Simulation summary

At the r2SCAN+rVV10 level, Sr4Se3 (space group R-3m) shows an ε1 at 633 nm of 4.4 and an absorptive part ε2 of the complex permittivity for 633 nm light of 1.8.
At the r2SCAN level, ScPtSi3 (space group Cmmm) shows an ε1 at 633 nm of 4.1 and an absorptive part ε2 of the complex permittivity for 633 nm light of 19.
At the r2SCAN level, Sr2GeSi (space group Amm2) shows an ε1 at 633 nm of 14 and an absorptive part ε2 of the complex permittivity for 633 nm light of 7.1.
At the r2SCAN level, La2Ni3AlSi4 (space group P-4m2) shows an ε1 at 633 nm of 3.0 and an absorptive part ε2 of the complex permittivity for 633 nm light of 16.
According to r2SCAN, YGa5Al (space group P4/mmm) has an ε1 at 633 nm of -24 and an absorptive part ε2 of the complex permittivity for 633 nm light of 22.
According to r2SCAN, MgZn2-type GdRu2 has an ε1 at 633 nm of -3.2 and an absorptive part ε2 of the complex permittivity for 633 nm light of 32.
According to r2SCAN, Ru5InSi4 (space group P4/mmm) has an ε1 at 633 nm of 5.7 and an absorptive part ε2 of the complex permittivity for 633 nm light of 14.
According to r2SCAN, Zn2Ga5Al4 (space group P-1) has an ε1 at 633 nm of -59 and an absorptive part ε2 of the complex permittivity for 633 nm light of 22.
At the r2SCAN level, TiCo4Ga3 (space group I4/mmm) shows an ε1 at 633 nm of 13 and an absorptive part ε2 of the complex permittivity for 633 nm light of 19.
At the r2SCAN+rVV10 level, Sr2NiSb2 (space group C2/m) shows an ε1 at 633 nm of 3.6 and an absorptive part ε2 of the complex permittivity for 633 nm light of 12.
At the r2SCAN level, BaAgAu2 (space group R-3m) shows an ε1 at 633 nm of -7.5 and an absorptive part ε2 of the complex permittivity for 633 nm light of 13.
According to r2SCAN, ZrPtGa (space group P-62c) has an ε1 at 633 nm of 13 and an absorptive part ε2 of the complex permittivity for 633 nm light of 27.
According to r2SCAN, CaLa4Al5 (space group P4/mmm) has an ε1 at 633 nm of -2.7 and an absorptive part ε2 of the complex permittivity for 633 nm light of 26.
At the r2SCAN level, Sr2Cu4AuSb3 (space group P-4m2) shows an ε1 at 633 nm of 0.58 and an absorptive part ε2 of the complex permittivity for 633 nm light of 16.
According to r2SCAN, NbCuZnIn (space group Pmmm) has an ε1 at 633 nm of 7.1 and an absorptive part ε2 of the complex permittivity for 633 nm light of 12.
According to r2SCAN, Co6Ge2P (space group P-62m) has an ε1 at 633 nm of -1.7 and an absorptive part ε2 of the complex permittivity for 633 nm light of 25.
According to r2SCAN, CuAu4 (space group C2/m) has an ε1 at 633 nm of -9.7 and an absorptive part ε2 of the complex permittivity for 633 nm light of 5.9.
At the r2SCAN level, ScHf2NiIr2Al3 (space group Amm2) shows an ε1 at 633 nm of 1.0 and an absorptive part ε2 of the complex permittivity for 633 nm light of 18.
At the r2SCAN level, Sr2Pt4ZnGa3 (space group P-4m2) shows an ε1 at 633 nm of -9.0 and an absorptive part ε2 of the complex permittivity for 633 nm light of 13.
At the r2SCAN level, Zr4InC2 (space group R-3m) shows an ε1 at 633 nm of 1.7 and an absorptive part ε2 of the complex permittivity for 633 nm light of 19.
According to r2SCAN, Co2PtSb6 (space group P-31m) has an ε1 at 633 nm of 17 and an absorptive part ε2 of the complex permittivity for 633 nm light of 33.
According to r2SCAN, Rh3Pt2Ga3 (space group Immm) has an ε1 at 633 nm of -5.1 and an absorptive part ε2 of the complex permittivity for 633 nm light of 21.
At the r2SCAN level, KCo2S2 (space group I4/mmm) shows an ε1 at 633 nm of 6.2 and an absorptive part ε2 of the complex permittivity for 633 nm light of 3.2.
According to r2SCAN, Tm4Ni13C4 (space group Cmmm) has an ε1 at 633 nm of -0.81 and an absorptive part ε2 of the complex permittivity for 633 nm light of 19.
At the r2SCAN level, Ti2Ge3 (space group Cmce) shows an ε1 at 633 nm of 1.2 and an absorptive part ε2 of the complex permittivity for 633 nm light of 24.
According to r2SCAN, Hf3Si (space group Pm-3n) has an ε1 at 633 nm of -3.3 and an absorptive part ε2 of the complex permittivity for 633 nm light of 22.
According to r2SCAN, ZrPt5P (space group P4/mmm) has an ε1 at 633 nm of 11 and an absorptive part ε2 of the complex permittivity for 633 nm light of 29.
According to r2SCAN, V6CoAs (space group Pm-3) has an ε1 at 633 nm of -6.8 and an absorptive part ε2 of the complex permittivity for 633 nm light of 32.
According to r2SCAN, antiperovskite Mn3NiN (space group Pm-3m) has an ε1 at 633 nm of 3.5 and an absorptive part ε2 of the complex permittivity for 633 nm light of 19.
According to r2SCAN+rVV10, Sr2RhBiN (space group P4/mmm) has an ε1 at 633 nm of -1.1 and an absorptive part ε2 of the complex permittivity for 633 nm light of 4.8.
At the r2SCAN level, ScMgIr2 (space group Fm-3m) shows an ε1 at 633 nm of -7.6 and an absorptive part ε2 of the complex permittivity for 633 nm light of 15.
At the r2SCAN level, Nb14MoIr (space group P4/mmm) shows an ε1 at 633 nm of -5.4 and an absorptive part ε2 of the complex permittivity for 633 nm light of 27.